Simulation summary

Within PBEsol, wurtzite-type AlN with gallium substituted on 4.17% and gadolinium on 4.17% of the cation sites (stress-free, one quasi-random Al44Ga2Gd2N48 cell, lowest unconstrained path found for polarization reversal in 48 formula units) (remark: not checked against measurements) is found to have an energy barrier for polarization reversal of 84.9 meV per formula unit.

Within r2SCAN, the (Zn(Ga) + V(O)) complex in β-Ga2O3 (No. 12) (charge -1, on the O site with 3 Ga at 1.84 to 1.94 Å and the Ga site with 6 O at 1.94 to 2.07 Å) (remark: such values missed their lab check) is found to have an O 1s binding-energy shift from the defect-free crystal in the initial-state approximation (average of 2 atoms 2.3 Å from the defect center) of -0.60 eV, an O 1s binding-energy shift from the defect-free crystal in the initial-state approximation (average of 2 atoms 2.4 Å from the defect center) of -0.53 eV, an O 1s E_B(defective) − E_B(pristine) in the initial-state picture for an atom 2.9 Å from the defect centre of -0.17 eV, an O 1s E_B(defective) − E_B(pristine) in the initial-state picture for an atom 3.0 Å from the defect centre of -0.26 eV, an initial-state O 1s ΔBE referenced to the defect-free host (1 atom, distance to defect center 3.1 Å, algebraic minimum over 2 nonequivalent sites at that distance) of -0.61 eV and an oxygen 1s initial-state chemical shift in binding energy, referenced to the perfect lattice and averaged over the 2 atoms in the higher-valued of 2 distinct sets lying 3.1 Å from the centre of the defect of -0.41 eV.